First-principles data

[rev-vdW-DF2] a-Ta2O5 surface at a coverage of 4.7 OH/nm², band of the Ta-O stretch of OH bonded to Ta (the higher in wavenumber of 2 such; 3 modes per cell), cell area 1.3 nm² (remark: one small patch, and a learned potential made the glass): mean length of the stretching bonds = 1.911 Å
[DFT-PBEsol] Ir self-diffusion along the Σ5 (001) twist grain boundary in fcc Ir (remark: the same calculation in r2SCAN missed its lab check): migration barrier of the Ir vacancy (along [310]) = 1.02 eV, migration barrier of the Ir vacancy (along [-130]) = 1.02 eV
[r2SCAN+rVV10] free-standing (010) slab of monoclinic (P21/c) HfO2 with 6 cation layers, p(2×1) cell, clean slab (remark: not checked against measurements): surface energy (mean of both faces) = 1.79 J/m2, energy relative to the bulk monoclinic (P21/c) phase = 492.0 meV per cation, magnitude of the difference between its faces' vacuum levels = 0.00 eV
[RPBE + dilute-defect thermodynamics] Al2Au in Fm-3m, cubic, Au interstitial (remark: not checked against measurements): effective formation energy at low temperature (stoichiometric crystal) = 1.32 eV
[harmonic transition-state theory on r2SCAN+rVV10//rev-vdW-DF2] reaction Si2H6* → 2 SiH3* on Si-terminated C54-TiSi2(111) precovered with 8.8 Si per nm², surface cell area 1.36 nm² (remark: the same calculation in rev-vdW-DF2 missed its lab check on clean surfaces' barriers): log10 of the forward rate constant in s⁻¹ (200 °C) = 2.8, log10 of the forward rate constant in s⁻¹ (300 °C) = 4.4, log10 of the forward rate constant in s⁻¹ (400 °C) = 5.5, log10 of the backward rate constant in s⁻¹ (300 °C, per site at unit coverages) = -4.5, log10 of the reaction probability per collision from the gas (300 °C) = -8.1
[PBEsol on r2SCAN geometries] rearranged form of amorphous SiO2 with OH, recoil ejection of OH from the surface, kick along the outward normal to the group OH as a whole, which has 1 O-Si bond to the surface and whose O lies 0.31 Å below the highest atom, 1.45 nm² cell at 0 K (remark: not checked against measurements; a learned potential made the glass): frozen-atom removal energy (to take neutral OH far away with every atom frozen) = 6.36 eV
[r2SCAN+rVV10] clean (100)-oriented TiN surface, N atom (bonded to 3 C, and to Ti of the surface) of intact adsorbed NEt3, coverage = 0.86/nm2: bond length N-C = 1.48 Å, bond length N-Ti (to the surface) = 2.61 Å, height above the adsorbate-free surface's top heavy atom = 2.6 Å
[DFT-HSE06] interstitial-type H defect near the interface of a monoclinic ZrO2(001) layer on non-crystalline SiO2, 0.9 Å into the amorphous SiO2 from interface 1, bonded to 1 O at charge +1, bonded to 1 Si at charge -1, Fermi level at the VBM of monoclinic ZrO2, against H2 molecules (remark: one site in one model; its depth differs with its charge; not checked against measurements): formation energy (charge +1) = -3.98 eV
[HSE06 + Boltzmann transport with a constant mean free path] Nb2CS MAX phase, r2SCAN-relaxed structure (remark: not checked against measurements): transverse orbital magnetoresistance Δρ/ρ (averaged over three axes, with field times mean free path at 100 T nm) = 1.7 %, transverse orbital magnetoresistance Δρ/ρ (averaged over three axes, with field times mean free path at 1000 T nm) = 47 %, longitudinal orbital magnetoresistance Δρ/ρ (averaged over three axes, with field times mean free path at 100 T nm) = 0.56 %, longitudinal orbital magnetoresistance Δρ/ρ (averaged over three axes, with field times mean free path at 1000 T nm) = 12 %
[DFT-r2SCAN] an O vacancy near the interface of amorphous HfO2 on amorphous SiO2, 5.5 Å into the amorphous HfO2 from interface 1, at a site bonded to 3 Hf, Fermi level at the VBM of amorphous HfO2, against O2 molecules (remark: one site in one model; not checked against measurements): formation energy (charge +1) = 3.00 eV, formation energy (charge 0) = 6.61 eV
[LAK on r2SCAN geometries] a-In–Ga–Zn–O with cation ratio In:Ga:Zn = 1:2:1, O atom (bonded to 1 In, 2 Ga and 1 Zn; 3.02 Å from the defect) at interstitial H (charge -1; as a hydroxyl; nearest metals Zn at 2.4 Å, Ga at 2.5 Å, Zn at 2.6 Å, Ga at 2.7 Å and Zn at 2.7 Å) (remark: such values missed their lab check; a learned potential made the glass; it may ionize in a larger cell; metals trap two of the electrons, and in HSE06 such forms are almost never as stable as charge +1): quadrupole coupling C_Q of ¹⁷O = -0.41 MHz
[DFT-r2SCAN] amorphous InGaZnO4 of low density (5.24 g/cm³), O atom (bonded to 2 Ga and 1 Zn; 3.64 Å from the defect) at interstitial H (charge +1; as a hydroxyl; nearest metals Ga at 2.3 Å, Zn at 2.6 Å, Zn at 2.8 Å, Ga at 3.3 Å and In at 3.5 Å) (remark: such values missed their lab check; a learned potential made the glass): quadrupole coupling C_Q of ¹⁷O = 5.12 MHz, field-gradient asymmetry η = 0.66
[DFT-PBEsol] OsTa2B2 in P4/mnc, tetragonal, r2SCAN-relaxed structure: ballistic conductance per area (across the (001) plane) = 0.423 ×10¹⁵ S/m², ballistic conductance per area (across the (100) plane) = 0.421 ×10¹⁵ S/m², ballistic conductance per area (across the (110) plane) = 0.413 ×10¹⁵ S/m², ballistic conductance per area (across the (101) plane) = 0.430 ×10¹⁵ S/m², ballistic conductance per area (across the (111) plane) = 0.429 ×10¹⁵ S/m²
[RPBE ΔSCF on r2SCAN+rVV10 geometries] clean (110)-oriented RuAl surface, F atom (bonded to Mo, and to Al of the surface; F-Mo 2.09 Å, F-surface Al 1.85 Å; one of 2 alike) of intact adsorbed MoF6, coverage = 1.00/nm2 (remark: its lab check passed, but had no case like this; partly dissociated, with a bond stretched by over 18%; at best metastable, as a reacted form is lower): core-level F 1s binding energy (from the Fermi level, calibrated to one measured line) = 684.70 eV
[r2SCAN+rVV10] substrate-free film of 6 cation layers cut parallel to (10-10) from a wurtzite-type AlN crystal (P63mc), 2×1 supercell, 2 NH3 adsorbed on each surface per 31 Å² cell (remark: not checked against measurements): mean bond length of N bound to 4 cations (at the surface) = 1.89 Å, mean Bader charge of N bound to 4 cations (at the surface) = -2.41 e, mean bond length of NH bound to 3 cations (at the surface) = 1.88 Å, mean Bader charge of NH bound to 3 cations (at the surface) = -1.64 e, mean bond length of NH2 bound to 1 cation (at the surface) = 1.83 Å, mean Bader charge of NH2 bound to 1 cation (at the surface) = -0.80 e
[r2SCAN-D4//ωB97X-D3(BJ)] gaseous RuH⁺, quintet, cation of: ruthenium monohydride (remark: the singlet is spin-contaminated, so the true gap may differ much; a ground state's spin is unsure): electronic energy of the singlet relative to the quintet = 0.47 eV